Calculated properties

BaSrPd2Al4 [Amm2] | DFT (PBEsol) | electron-phonon resistivity at 300 K 28.8 μΩ cm
Ca2MgAl3 [R-3m] | r2SCAN meta-GGA | electron-phonon resistivity at 300 K 12.6 μΩ cm